1. NiSi [Pnma], free-standing 1.17 nm thick (010) film, 7 atomic layers, with 3.5 O atoms/nm² adsorbed in an ordered layer on the top face, 300 K, current along [100]: RPBE on rescaled r2SCAN geometries (remark: not checked against measurements) ballistic conductance divided by width (G$_{b}$/W) 6.95 G₀/nm, area-normalized ballistic conductance 0.454 ×10¹⁵ S/m², ballistic conductance per unit area relative to bulk 0.712, conductivity normalised by its bulk value at the same constant τ 0.441, ballistic conductance relative to the clean film along the same crystal direction 0.778
2. polar o-Hf$_{0.5}$Zr$_{0.5}$O$_{2}$ (Pca2_1) with a cation sublattice that is 12.5% V and 3.12% vacant, the vacancies compensating the V, zero stress, single Zr$_{14}$Hf$_{13}$V$_{4}$O$_{64}$ SQS, homogeneous polarization switching via Pbcm, O ions crossing the cation planes: r2SCAN+rVV10 average anion displacement relative to the cations 0.870 Å, path-averaged Z* per anion -2.05 e
3. Pca2_1 HfO$_{2}$ (001) slab in vacuum (6 cation layers), polar axis ∥ c, 1×2 cell (52 Å²), OH⁻ adsorption on the (+) face and H⁺ adsorption on the (−) face, 3 each per cell: PBEsol on r2SCAN+rVV10 geometries (remark: not checked against measurements) parent bulk phase energy with the monoclinic (P21/c) bulk set to zero 60.0 meV per cation
4. isolated neutral Ne–Ba diatomic system, lowest electronic state found, classical scattering, repulsive part of the potential, vs. center-of-mass energy: scalar-relativistic LDA (remark: not checked against measurements) momentum transfer cross-section σ$_{mt}$ at a collision energy of 100 eV 3.54 Å², momentum transfer cross-section σ$_{mt}$ at a collision energy of 300 eV 2.12 Å², momentum transfer cross-section σ$_{mt}$ at a collision energy of 1000 eV 1.06 Å²
5. the gas-phase reaction Zr(GeH3)(NMe2)3 → Zr(NMe2)3 + GeH3: ωB97M-V//PBE0-D3(BJ) (remark: not checked against measurements) bond strength as the dissociation enthalpy at T = 298 K 281.2 kJ/mol, ΔG$_{rxn}$ at 298 K and 1 bar 232 kJ/mol, ΔG$_{rxn}$ at 500 K and 1 bar 198 kJ/mol, ΔG$_{rxn}$ at 700 K and 1 bar 164 kJ/mol
6. non-crystalline In-Zn oxide of metal composition In:Zn = 1:3, In atom (bonded to 5 O; to 6 O without the defect; 2.62 Å from the defect) at an O vacancy holding two H (charge +2; as one H on metal and a hydroxyl; the missing O was bonded to 2 In and 2 Zn; nearest metals Zn at 1.8 Å, Zn at 2.3 Å, In at 2.5 Å, In at 2.6 Å and Zn at 2.8 Å): HSE06 on r2SCAN geometries (remark: such values missed their lab check, which had only other elements; a learned potential made the glass) ¹¹⁵In C_Q 369 MHz
7. one Mn atom on free-standing monolayer 1T-ZrS2 with two S vacancies, one in each face and as close as they can be: HSE06+rVV10 on r2SCAN+rVV10 geometries (remark: not checked against measurements; the empty opening is metastable) out-of-plane migration barrier through the layer from the landing site 1.75 eV
8. polar Pca2₁ phase of HfO$_{2}$ with 6.25 cat.% Al and 6.25 cat.% Nb, (001)-oriented film, ε = -2% (biaxial), one Hf$_{28}$Al$_{2}$Nb$_{2}$O$_{64}$ special quasirandom structure, monodomain, x1 along the long cell axis, x3 along P referenced to fluorite: PBEsol (remark: not checked against measurements) elastic stiffness constant C$_{11}$ 433 GPa, elastic stiffness constant C$_{22}$ 395 GPa, elastic stiffness constant C$_{33}$ 405 GPa, elastic stiffness constant C$_{23}$ 149 GPa, elastic stiffness constant C$_{13}$ 131 GPa, elastic stiffness constant C$_{12}$ 186 GPa